1. adsorbate-free W (110) facet, surface W atom (bonded to 10 W, and to O of the adsorbate; level with the adsorbate-free surface's top heavy atom; one of 3 alike) beside intact adsorbed OH, adsorbed at a surface density of 0.88 × 10¹⁴ per cm²: r2SCAN ΔSCF on r2SCAN+rVV10 geometries (remark: its lab check passed, but had no case like this) core-level W 4f7/2 binding energy (from the Fermi level, calibrated to one measured line) 31.36 eV, core-level W 4f7/2 binding-energy shift (relative to the substrate's own line) -0.03 eV, initial-state part of the W 4f7/2 shift (relative to the substrate's own line) 0.17 eV, final-state (screening) part of the W 4f7/2 shift (relative to the substrate's own line) -0.20 eV